First-principles data

- AgAuSn2Sb2 (Pca21): PBEsol (remark: doubtful: the cell and its end members may not have kept one structure) mixing energy relative to AuSnSb and AgSnSb in the Pbca structure 13.94 meV per atom
- Ag3AuSn4Sb4 (Pc): optPBE-vdW (remark: doubtful: it includes the strain energy of another functional's geometry) mixing energy relative to AuSnSb and AgSnSb in the Pbca structure 18.13 meV per atom